Formula, Space group, System, Method, Remark, Highest optical phonon frequency at Γ [cm-1]
Cd6ZnS7, "R3m, #160", -, DFT-HSE06, without LO-TO splitting, 325
Li2ZnGeS2Se2, "C2, #5", -, PET-OMAD-S (machine-learned potential), without LO-TO splitting, 403
Sc2Ni2Si, Immm, "-2.25% biaxial strain in the (001) plane, other dimensions held", DFT-PBEsol, without LO-TO splitting, 438
In2GaAlP4, "I-4, #82", -, DFT-PBEsol, without LO-TO splitting, 428
CdZnSSe, P3m1, -, DFT-r2SCAN, without LO-TO splitting, 329
Be3MgTe4, P-43m, -, GFN1-xTB (tight binding), without LO-TO splitting, 642
HfNbN2, P63/mmc, -, PET-MAD-S 1.6 (machine-learned potential), without LO-TO splitting, 623
BaSr2O3, Immm, -, MACE-MPA-0 (machine-learned potential), without LO-TO splitting, 452
IrSF, "P3m1, #156", at 6 GPa, SevenNet-l3i5+D3(BJ) (machine-learned potential), without LO-TO splitting, 439
Hf2SnS4Se2, P-3m1, +3.6% shear strain between [0001] and [1-100], HSE06+D3, without LO-TO splitting, 328
InGaZnO4, R3m, -, DFT-PBEsol, without LO-TO splitting, 626
AgSnBr3, "P1, #1", on the lattice of AgSnCl3, DFT-PBEsol, without LO-TO splitting, 186
Ba4Pt, "P2/m, #10", -, PET-OMat-S (machine-learned potential), without LO-TO splitting, 101
HfTiRu2, "Fm-3m, #225", -1.2% biaxial strain in the (001) plane, DFT-HSE06, without LO-TO splitting, 247
ScCoZn, "Imma, #74", -, DFT-PBEsol, without LO-TO splitting, 326
In2Ga4AlN7, "Imm2, #44", -, PET-OMAD-S+D3(BJ) (machine-learned potential), without LO-TO splitting, 721
Sn2Si3, "Imm2, #44", -, PET-OMAD-S (machine-learned potential), without LO-TO splitting, 440
potassium lanthanum sulfide, "R-3m, #166", -3% uniaxial strain along [1-100], PBEsol+D3, without LO-TO splitting, 248
Ir4NiSi2, "R-3m, #166", +4.5% biaxial strain in the (0001) plane, DFT-HSE06, without LO-TO splitting, 394
NbRuCo2, "P4/mmm, #123", on the lattice of VRuCo2, DFT-HSE06, doubtful; without LO-TO splitting, 379
NaIF6, "R-3, #148", -, DFT-PBEsol, without LO-TO splitting, 571
ScNi4Cu, "F-43m, #216", at 2 GPa, MACE-MPA-0 (machine-learned potential), without LO-TO splitting, 348
Mo2N, R-3m, at 8 GPa, DFT-PBEsol, without LO-TO splitting, 659
Hf3B4, "Immm, #71", -, PET-OMat-S (machine-learned potential), without LO-TO splitting, 704
BaSr2Te3, "P-3m1, #164", -, PET-OMAD-S (machine-learned potential), without LO-TO splitting, 148
Ba2SrMn2O8, "R-3m, #166", +0.75% biaxial strain in the (0001) plane, DFT-HSE06, without LO-TO splitting, 895
AlSnTe3, "P-31m, #162", "+2% biaxial strain in the (0001) plane, other dimensions held", r²SCAN+rVV10, without LO-TO splitting, 262
YGa, "Cmcm, #63", -, SevenNet-l3i5 (machine-learned potential), without LO-TO splitting, 170
Mg2NBr, R-3m, -, DFT-r2SCAN, without LO-TO splitting, 449
ScZr3Ge2, "P-4m2, #115", -, MACE-MPA-0 (machine-learned potential), without LO-TO splitting, 257
InAl2P2As, "I-4m2, #119", -, DFT-r2SCAN, without LO-TO splitting, 429
NbVO5, "Pmn21, #31", -, DFT-r2SCAN, without LO-TO splitting, 993